Simulation summary

Within r2SCAN+rVV10, a 5-atom Ti cluster on Cu(100) (lowest form found, unreacted with the surface) (remark: this method missed its lab check) is found to have an energy gain per atom on clustering of isolated adatoms (positive if clustering is favorable) of 0.65 eV, a detachment energy of one atom to an isolated adatom of 0.63 eV, an E/atom above the bulk metal of 0.78 eV, an Eb = (E_slab + n E_atom − E_cluster/slab)/n of 4.10 eV and an energy cost of dividing into two surface-bound clusters with 3 and 2 atoms of 0.98 eV.
a 3-atom Al cluster on the bare, p(2×2)-reconstructed Ge(100) surface with buckled dimers (lowest form found, unreacted with the surface) was studied in r2SCAN+rVV10 (remark: this method missed its lab check; may include a change of the surface itself), where its energy gain per atom on clustering of isolated adatoms (positive if clustering is favorable) equals 0.58 eV, its detachment energy of one atom to an isolated adatom equals 0.48 eV, its E/atom above the bulk metal equals 0.15 eV and its Eb = (E_slab + n E_atom − E_cluster/slab)/n equals 3.59 eV.
a 6-atom W cluster on monolayer 1T-PtSe2 (lowest form found, unreacted with the surface) was studied in HSE06+D3(BJ)//r2SCAN+rVV10 (remark: the same calculation in r2SCAN+rVV10 missed its lab check; a larger cell may hold a lower, longer shape; includes a reaction with the surface; rests on an intact structure that is metastable against reacting with the surface), where its energy gain per atom on clustering of isolated adatoms (positive if clustering is favorable) equals -1.25 eV.
Within GGA-PBEsol, a cluster of 2 molybdenum atoms on the (101) face of α-cristobalite SiO2 bearing 4.9 silicon-bound CH3 groups per square nanometer (lowest form found, unreacted with the surface) (remark: the same calculation in r2SCAN+rVV10 missed its lab check; rests on an intact structure that is metastable against reacting with the surface) is found to have an energy gain per atom on clustering of isolated adatoms (positive if clustering is favorable) of 2.34 eV, a detachment energy of one atom to an isolated adatom of 4.69 eV, an E/atom above the bulk metal of 4.65 eV and an Eb = (E_slab + n E_atom − E_cluster/slab)/n of 2.47 eV.
Within r2SCAN+rVV10, Sn4/W(110) (lowest form found, unreacted with the surface) (remark: this method missed its lab check) is found to have an energy gain per atom on clustering of isolated adatoms (positive if clustering is favorable) of 0.16 eV, a detachment energy of one atom to an isolated adatom of 0.21 eV, an Eb = (E_slab + n E_atom − E_cluster/slab)/n of 4.85 eV and an energy cost of dividing into two surface-bound clusters with 2 and 2 atoms of 0.15 eV.
Within r2SCAN+rVV10, a 5-atom Zn cluster on bare α-Al2O3(0001) (lowest form found, unreacted with the surface) (remark: this method missed its lab check; the flat form isn't level) is found to have an energy gain per atom on clustering of isolated adatoms (positive if clustering is favorable) of 0.60 eV, a detachment energy of one atom to an isolated adatom of 1.11 eV, an E/atom above the bulk metal of 0.70 eV, an Eb = (E_slab + n E_atom − E_cluster/slab)/n of 0.98 eV and an energy cost of dividing into two surface-bound clusters with 3 and 2 atoms of 1.38 eV.
2-atom Au cluster on the unpassivated (001) surface of β-Mo2N-type tetragonal W2N (lowest form found, unreacted with the surface) was studied in RPBE (remark: the same calculation in r2SCAN+rVV10 missed its lab check; the surface is metastable, as it has a lower form), where its energy gain per atom on clustering of isolated adatoms (positive if clustering is favorable) equals -0.52 eV, its detachment energy of one atom to an isolated adatom equals -1.04 eV, its E/atom above the bulk metal equals -0.13 eV and its Eb = (E_slab + n E_atom − E_cluster/slab)/n equals 2.59 eV.
a 4-atom tungsten nucleus on clean TiN(111) (Ti-terminated) (lowest form found, unreacted with the surface) was studied in GGA-PBEsol (remark: the same calculation in r2SCAN+rVV10 missed its lab check; includes a change of the slab's own moment; the program warned about an electronic state; the slab's magnetism may be an artefact), where its energy gain per atom on clustering of isolated adatoms (positive if clustering is favorable) equals 1.31 eV and its detachment energy of one atom to an isolated adatom equals 1.94 eV.